{"formula": "Ca2TaPt3Ge4", "sg": "C222", "case": "substitutional Al impurity at the Ge site (site 3 of 3), sublattice concentration 1/12", "xc": "DFT-r2SCAN", "substitution energy [eV]": 0.62}
{"formula": "(010) Sc6ZnSe5 surface", "sg": "C2/m", "case": "17.2 Å slab", "xc": "DFT-PBEsol", "work function [eV]": 3.11}